Calculated properties

compound & functional & density of states within about 0.2 eV of the Fermi energy [states/eV per atom] & electron spin polarization in an energy window around E$_F$ [%] & maximum spin magnetic moment on a single atom [Bohr magnetons] \\
\hline
stannite-type copper manganese tin selenide & LDA & 0.224 & 10.70 & 4.250 \\